DFT results

## Ga₂IrNi in Fm3̄m, (1 1 0) surface, NSP calculation
r²SCAN+rVV10 results
E_vac − E_F: 4.93 eV